Simulation summary

* tetragonal CsNaSb (I4/mmm, No. 139), Si-on-Sb substitution (SiSb), 1 out of 10: r²SCAN cell parameter a 5.518 Å, c 16.50 Å, average of the 5 shortest interatomic distances from the doping site 2.955 Å, relative change in mean atomic volume -0.796 %
* Ca2SnS4 (Ama2): HSE06 cell parameter a 9.726 Å, unit-cell edge length b 10.18 Å, c 7.008 Å